First-principles data

## diamond cubic elemental silicon, defect pair of interstitial F and interstitial C (Fᵢ–Cᵢ), net spin 1 μB at charge 0 and 0 μB at charge -1
r2SCAN results
configuration-coordinate difference ΔQ between the q = 0 and q = -1 equilibrium geometries: 0.76 amu^½ Å
largest atomic displacement between the 0 and -1 charge states: 0.05 Å